DFT results

## rutile VO2 (space group P42/mnm), (001) surface, 5.6 Å film
PBEsol results
γ_surf: 1.24 J/m²

## (100)-oriented CoPtNi surface (space group No. 129), slab thickness = 3.9 Å
PBE results
remark: doubtful: it includes the strain energy of another functional's geometry
γ_surf: 2.31 J/m²